Within PBE0-D3(BJ)/SMD//B3LYP-D4, the Si-N bond-breaking reaction in wet etching of silicon nitride (modeled as a Si(NHSiH3)(OH)2-NHSiH3 cluster) by aqueous OH⁻ with N(CH3)4⁺ (3 further explicit waters, etchant at 1 mol/L, its parts already together, associative path) (remark: this method missed its lab check; in ωB97M-V/SMD it lies below a neighboring minimum, so is no barrier from that side) is found to have a Gibbs energy of the third transition state relative to the separated reactants (Si-N breaks and H transfer, 25 °C) of 32.7 kJ/mol.
the oxidative attack of Br2 on the Zn–S bond of the Zn(OH)(H2O)2–SH cluster model of ZnS in water (3 further explicit waters, etchant at 1 mol/L, multistep oxidation) was studied in LC-ωPBE-D3(BJ)/SMD//B3LYP-D4 (remark: this method missed its lab check; the vibrations don't confirm a saddle; includes the metal's uptake of water; the metal may hold too few waters), where its Gibbs energy of the third transition state relative to the separated reactants (Zn-Br forms, 25 °C) equals -130.1 kJ/mol.
Within r2SCAN-D4/SMD//B3LYP-D4, the aqueous cleavage of the Si-N bond of Si(NHSiH3)(OH)2-NHSiH3 (a cluster model of silicon nitride) by HF with H3O⁺ (3 further explicit waters, etchant at 1 mol/L, its parts already together, associative path) (remark: this method missed its lab check; no saddle was found, so a constrained structure stands in for it) is found to have a Gibbs energy of the third transition state relative to the separated reactants (Si-N breaks, 25 °C) of -14.3 kJ/mol.
Within PBE0-D3(BJ)/SMD//B3LYP-D4, the aqueous cleavage of the Si-N bond of Si(OH)F2-NHSiH3 (a cluster model of silicon nitride) by H3PO4 with H3O⁺ (3 further explicit waters, etchant at 1 mol/L, its parts already together, associative path) (remark: this method missed its lab check; no saddle was found, so a constrained structure stands in for it) is found to have a Gibbs energy of the third transition state relative to the separated reactants (Si-N breaks, 25 °C) of 20.7 kJ/mol.
SiF3–N(CH3)SiH3 + H3O⁺(aq) (Si–N acid hydrolysis, SiCN cluster model) (3 further explicit waters, etchant at 1 mol/L, associative path) was studied in LC-ωPBE-D3(BJ)/SMD//B3LYP-D4 (remark: this method missed its lab check; in ωB97M-V/SMD it lies below a neighboring minimum, so is no barrier from that side), where its Gibbs energy of the third transition state relative to the separated reactants (H transfer, 25 °C) equals 13.0 kJ/mol.
the cleavage of the Ge–O bond in GeH3-OH by aqueous HF (3 further explicit waters, etchant at 1 mol/L, associative path) was studied in LC-ωPBE-D3(BJ)/SMD//B3LYP-D4 (remark: this method missed its lab check; no saddle was found, so a constrained structure stands in for it), where its Gibbs energy of the third transition state relative to the separated reactants (Ge-O breaks, 25 °C) equals 16.5 kJ/mol.
the cleavage of the Sn–O bond by aqueous HF2⁻ in the Sn(OH)-OSnOH cluster model of SnO (3 further explicit waters, etchant at 1 mol/L, a path on which the metal first binds the new group) was studied in LC-ωPBE-D3(BJ)/SMD//B3LYP-D4 (remark: this method missed its lab check; no saddle was found, so a constrained structure stands in for it; includes the metal's uptake of water; the metal may hold too few waters; forms with a further bridge, which can be much lower, were left out), where its Gibbs energy of the third transition state relative to the separated reactants (Sn-O breaks, 25 °C) equals -86.2 kJ/mol.
cleavage of the Si(OH)F-Si back bond (the Si-Si bond) by aqueous HF2⁻ and NH4⁺ on an edge of a ten-atom Si cluster capped with H, representing a Si(100) face (3 further explicit waters, etchant at 1 mol/L, its parts already together, associative path) was studied in LC-ωPBE-D3(BJ)/SMD//B3LYP-D4 (remark: this method missed its lab check; in ωB97M-V/SMD it lies below a neighboring minimum, so is no barrier from that side), where its Gibbs energy of the third transition state relative to the separated reactants (2 H transfers, 25 °C) equals 47.0 kJ/mol.
Within PBE0-D3(BJ)/SMD//B3LYP-D4, cleavage of B-O in BF2-OSi(OH)3 (cluster model for borosilicate glass) by HF alongside H3PO4, in water (3 further explicit waters, etchant at 1 mol/L, its parts already together, associative path) (remark: this method missed its lab check; no saddle was found, so a constrained structure stands in for it) is found to have a Gibbs energy of the third transition state relative to the separated reactants (B-O breaks, 25 °C) of 39.8 kJ/mol.
aqueous Ti-O scission with H3PO4 as the etching species (Ti(OH)2F-OTi(OH)3 cluster for TiO2) (3 further explicit waters, etchant at 1 mol/L, a path on which the metal first binds the new group) was studied in PBE0-D3(BJ)/SMD//B3LYP-D4 (remark: this method missed its lab check; the vibrations don't confirm a saddle; includes the metal's uptake of water; the metal may hold too few waters; forms with a further bridge, which can be much lower, were left out), where its Gibbs energy of the third transition state relative to the separated reactants (Ti-O breaks, 25 °C) equals 10.1 kJ/mol.
Within ωB97M-V/SMD//B3LYP-D4, the aqueous oxidation of the Ge-Si bond of Ge(SiH3)(OH)2-SiH3 (a cluster model of SiGe) by H2O2 with NH3 (3 further explicit waters, etchant at 1 mol/L, its parts already together, multistep oxidation) (remark: this method missed its lab check) is found to have a Gibbs energy of the third transition state relative to the separated reactants (Ge-O forms, O-O breaks and H transfer, 25 °C) of 47.9 kJ/mol.
Within ωB97M-V/SMD//B3LYP-D4, NH3-assisted hydrolysis of the Si–N bond in the silicon nitride cluster model Si(NHSiH3)F2-NHSiH3 in aqueous solution (3 further explicit waters, etchant at 1 mol/L, associative path) (remark: this method missed its lab check; in ωB97M-V/SMD it lies below a neighboring minimum, so is no barrier from that side) is found to have a Gibbs energy of the third transition state relative to the separated reactants (H transfer, 25 °C) of 9.5 kJ/mol and a Gibbs energy of the fourth transition state relative to the separated reactants (Si-N breaks, 25 °C) of 14.1 kJ/mol.
the cleavage of the W–O bond by aqueous HF2⁻ in the WO2(OH)-OWO2OH cluster model of WO3 (2 further explicit waters, etchant at 1 mol/L, a path on which the metal first binds the new group) was studied in ωB97M-V/SMD//B3LYP-D4 (remark: this method missed its lab check; no saddle was found, so a constrained structure stands in for it; includes the metal's uptake of water; the metal may hold too few waters; forms with a further bridge, which can be much lower, were left out), where its Gibbs energy of the third transition state relative to the separated reactants (W-O breaks, 25 °C) equals -59.5 kJ/mol.
Within LC-ωPBE-D3(BJ)/SMD//B3LYP-D4, the aqueous cleavage of the Si-O bond of Si(OH)F2-OH by water (helped by H3PO4) (3 further explicit waters, etchant at 1 mol/L, associative path) (remark: this method missed its lab check; in ωB97M-V/SMD it lies below a neighboring minimum, so is no barrier from that side) is found to have a Gibbs energy of the third transition state relative to the separated reactants (H transfer, 25 °C) of 20.4 kJ/mol.
Within ωB97M-V/C-PCM//B3LYP-D4, the aqueous cleavage of the Si-N bond of Si(OSi(OH)3)(OH)2-NHSiH3 (a cluster model of nitride with silica on it) by OH⁻ with N(CH3)4⁺ (3 further explicit waters, etchant at 1 mol/L, its parts already together, associative path) (remark: this method missed its lab check; in ωB97M-V/SMD it lies below a neighboring minimum, so is no barrier from that side) is found to have a Gibbs energy of the third transition state relative to the separated reactants (Si-N breaks, 25 °C) of -11.9 kJ/mol.
Within PBE0-D3(BJ)/SMD//B3LYP-D4, the cleavage of the Si-H bond in SiH(OH)2-H by aqueous F⁻ (3 further explicit waters, etchant at 1 mol/L, associative path) (remark: this method missed its lab check; in ωB97M-V/SMD it lies below a neighboring minimum, so is no barrier from that side) is found to have a Gibbs energy of the third transition state relative to the separated reactants (H transfer, 25 °C) of 38.7 kJ/mol.